With OFR2, we obtain for the Ti-W-Al compound Ti₂WAl₃ [Cmmm] an average DOS within approximately ±0.2 eV of the Fermi level of 0.664 states/eV per atom.
With DFT-r2SCAN, we obtain for orthorhombic PtGe (biaxial ε_∥ = +0.75%, (100) plane) an average DOS within approximately ±0.2 eV of the Fermi level of 0.248 states/eV per atom, an E_strained − E_unstrained of 1.163 meV/atom and an average in-plane normal stress (+ tensile, − compressive) of 1.541 GPa.
Calculations on L12 NbRu₃ [Pm3̄m] (uniaxial ε_[001] = +2%, ε_⊥ = 0) with SCAN yield an average DOS within approximately ±0.2 eV of the Fermi level of 1.041 states/eV per atom, an average Fermi velocity of 5.034 10⁵ m/s, an E_strained − E_unstrained of 6.817 meV/atom and a uniaxial tensile stress (negative in compression) of 8.154 GPa.
Calculations on the Ti-Mo-Pd compound Ti₄MoPd₃ [P4/mmm] with r2SCAN+SOC yield an average DOS within approximately ±0.2 eV of the Fermi level of 1.102 states/eV per atom.
Calculations on the Ca-Pd-Ga compound Ca₂Pd₃Ga [R3̄m] with SCAN yield an average DOS within approximately ±0.2 eV of the Fermi level of 0.386 states/eV per atom.
With DFT (LDA), we obtain for B20 NiSi [P213] an average DOS within approximately ±0.2 eV of the Fermi level of 0.331 states/eV per atom.
Calculations on lanthanum ruthenium arsenide (LaRu₂As₂) [I4/mmm] with WC yield an average DOS within approximately ±0.2 eV of the Fermi level of 0.534 states/eV per atom.
With DFT (LDA), we obtain for the Pt-Ag-Cu compound PtAg₂Cu [Cmmm] (using the PtPd₂Cu cell parameters) an average DOS within approximately ±0.2 eV of the Fermi level of 0.335 states/eV per atom and an average Fermi velocity of 7.921 10⁵ m/s.
With DFT-HSE06, we obtain for the Ru-Co-Al compound Ru₂CoAl₄ [R3̄m] (ε_[112̄0] = -1%, uniaxial) an average DOS within approximately ±0.2 eV of the Fermi level of 0.281 states/eV per atom, an E_strained − E_unstrained of 0.964 meV/atom and a uniaxial tensile stress (negative in compression) of -2.209 GPa.
Calculations on the Mo-Nb-Cu-Al compound MoNbCu₃Al₃ [P4mm] with DFT-r2SCAN yield an average DOS within approximately ±0.2 eV of the Fermi level of 0.622 states/eV per atom.
With DFT-PBEsol, we obtain for Si₄C₃Ge [P4̄3m] (biaxial ε_∥ = +3%, (001) plane) (remark: doubtful: the k-mesh, or the interpolation on it, may be too coarse) an average DOS within approximately ±0.2 eV of the Fermi level of 0.136 states/eV per atom.
With DFT-r2SCAN, we obtain for the Ti-Au-In compound TiAuIn₂ [P4/mmm] (uniaxial ε_[001] = -3.6%, ε_⊥ = 0) an average DOS within approximately ±0.2 eV of the Fermi level of 0.502 states/eV per atom, an average Fermi velocity of 4.551 10⁵ m/s, an E_strained − E_unstrained of 13.10 meV/atom and a uniaxial tensile stress (negative in compression) of -6.321 GPa.
With DFT-r2SCAN, we obtain for yttrium zinc aluminum silicide (YZn₂AlSi) [Imm2] an average DOS within approximately ±0.2 eV of the Fermi level of 0.314 states/eV per atom, an unscreened plasma energy averaged over polarisation directions of 3.234 eV and a product of resistivity and electron mean free path, averaged over directions of 26.55 10⁻¹⁶ Ω m².
With PBEsol+SOC, we obtain for rhodium boride (RhB) [P6₃/mmc] an average DOS within approximately ±0.2 eV of the Fermi level of 0.135 states/eV per atom.
Calculations on fluorite-type PtSn₂ [Fm3̄m] ((111) in-plane biaxial strain of +2%, no out-of-plane cell relaxation) with r2SCAN+SOC yield an average DOS within approximately ±0.2 eV of the Fermi level of 0.340 states/eV per atom, an average Fermi velocity of 8.437 10⁵ m/s, an E_strained − E_unstrained of 12.39 meV/atom and an average in-plane normal stress (+ tensile, − compressive) of 4.188 GPa.
With vdW-DF-cx, we obtain for beryllium lead tin telluride (BePbSn₂Te₄) [P2/m] an average DOS within approximately ±0.2 eV of the Fermi level of 0.105 states/eV per atom.
With r2SCAN-L, we obtain for niobium tungsten titanium carbide (NbW₃Ti₂C₃) [P3m1] (using the NbW₃Mo₂C₃ cell parameters) an average DOS within approximately ±0.2 eV of the Fermi level of 0.412 states/eV per atom.
Calculations on manganese iron silicide (Mn₂FeSi) [F4̄3m] with HSE03 (remark: not the ground state) yield an average DOS within approximately ±0.2 eV of the Fermi level of 0.611 states/eV per atom, a DOS spin polarization near E_F of -61.93 % and a largest single-site spin moment (m_max) of 3.993 μ_B.
With WC, we obtain for the Li-Mo-Os-In compound LiMoOsIn [F4̄3m] an average DOS within approximately ±0.2 eV of the Fermi level of 0.142 states/eV per atom.
Calculations on the Hf-Nb-Ru-Cu compound Hf₂NbRu₂Cu [P4mm] with optB88-vdW yield an average DOS within approximately ±0.2 eV of the Fermi level of 0.441 states/eV per atom.
Calculations on SrAg₂GeP [I4mm] with DFT-r2SCAN yield an average DOS within approximately ±0.2 eV of the Fermi level of 0.203 states/eV per atom, an unscreened plasma energy averaged over polarisation directions of 4.328 eV, an ab-plane unscreened plasma frequency of 4.526 eV, a Drude plasma frequency for light polarized along c of 3.902 eV, a product of resistivity and electron mean free path, averaged over directions of 22.84 10⁻¹⁶ Ω m² and a ρ_0λ within the basal plane of 21.44 10⁻¹⁶ Ω m².
Calculations on CaCo₂SiP [I4mm] with DFT-r2SCAN yield an average DOS within approximately ±0.2 eV of the Fermi level of 0.543 states/eV per atom, an unscreened plasma energy averaged over polarisation directions of 3.650 eV, an ab-plane unscreened plasma frequency of 3.409 eV, a Drude plasma frequency for light polarized along c of 4.089 eV, a product of resistivity and electron mean free path, averaged over directions of 14.90 10⁻¹⁶ Ω m² and a ρ_0λ within the basal plane of 15.52 10⁻¹⁶ Ω m².
With r2SCAN+D3(BJ), we obtain for vanadium selenide (VSe₂) [R3m] (under 4 GPa) an average DOS within approximately ±0.2 eV of the Fermi level of 0.248 states/eV per atom, an average Fermi velocity of 1.878 10⁵ m/s, a DOS spin polarization near E_F of -58.05 % and a largest single-site spin moment (m_max) of 1.027 μ_B.
With mBEEF, we obtain for Hf₄AuSiC₂ [P6̄m2] an average DOS within approximately ±0.2 eV of the Fermi level of 0.446 states/eV per atom.
Calculations on the Mn-Fe-Zn compound MnFeZn₄ [P4/mmm] (ε_[100] = +0.8%, uniaxial) with DFT-r2SCAN yield an average DOS within approximately ±0.2 eV of the Fermi level of 0.440 states/eV per atom, a DOS spin polarization near E_F of -45.67 %, a largest single-site spin moment (m_max) of 3.902 μ_B, an E_strained − E_unstrained of 0.292 meV/atom and a uniaxial tensile stress (negative in compression) of 1.041 GPa.
Calculations on LaRu₂Si₂N [I4/mmm] (ε_[110] = +1.5%, uniaxial) with HSE12s yield an average DOS within approximately ±0.2 eV of the Fermi level of 0.124 states/eV per atom, an E_strained − E_unstrained of 2.320 meV/atom and a uniaxial tensile stress (negative in compression) of 3.206 GPa.
With rVV10, we obtain for WVS3Se [P3m1] an average DOS within approximately ±0.2 eV of the Fermi level of 0.330 states/eV per atom, a DOS spin polarization near E_F of -62.09 %, a modulus of rigidity (Hill average) of 32.04 GPa, an isotropic Young's modulus in the Voigt–Reuss–Hill (VRH) scheme of 80.32 GPa, a C11 of 186.3 GPa and a C12 of 47.71 GPa.
With WC, we obtain for titanium molybdenum aluminum carbide (TiMo₄AlC₂) [P6̄m2] (using the TiNb₄AlC₂ cell parameters) an average DOS within approximately ±0.2 eV of the Fermi level of 0.748 states/eV per atom.
Calculations on the Co-Pt-Pd compound CoPt₂Pd₂ [I4mm] (using the CoPt₂Ni₂ cell parameters) with DFT-r2SCAN yield an average DOS within approximately ±0.2 eV of the Fermi level of 1.081 states/eV per atom, a DOS spin polarization near E_F of -27.40 % and a largest single-site spin moment (m_max) of 2.138 μ_B.
With DFT-HSE06, we obtain for the La-Sc-Ga compound LaSc₂Ga₂ [I4/mmm] an average DOS within approximately ±0.2 eV of the Fermi level of 0.497 states/eV per atom.
Calculations on CaNiSi3 [I4mm] with DFT-HSE06 yield an average DOS within approximately ±0.2 eV of the Fermi level of 0.241 states/eV per atom.
With r2SCAN+rVV10, we obtain for the Zr-Co-Ir-In compound Zr₂CoIr₃In₂ [C222] an average DOS within approximately ±0.2 eV of the Fermi level of 0.278 states/eV per atom.